Calculated properties

Formula; Functional; Remark; Result
AlCl2I/γ-TiAl(110) (Al-terminated); rev-vdW-DF2; some starts fell apart, so it may be short-lived; "minimum adsorbate–surface Al–Ti distance 2.68 Å; shortest aluminum-aluminum bond from adsorbate to surface 2.77 Å; minimum adsorbate–surface Cl–Al distance 2.38 Å; minimum adsorbate–surface I–Al distance 2.98 Å; r_max(Al–Cl), adsorbate-internal bonds 2.38 Å; Al-I bond length of the adsorbed species 2.67 Å"
adsorbed Al(CH3)Cl on Al-terminated Al3Ti(110); rev-vdW-DF2; -; "minimum adsorbate–surface Al–Ti distance 2.68 Å; shortest aluminum-aluminum bond from adsorbate to surface 2.84 Å; minimum adsorbate–surface Cl–Al distance 2.38 Å; Al-C bond length of the adsorbed species 1.97 Å; C-H bond length of the adsorbed species 1.10 Å; Al-Cl bond length of the adsorbed species 2.40 Å"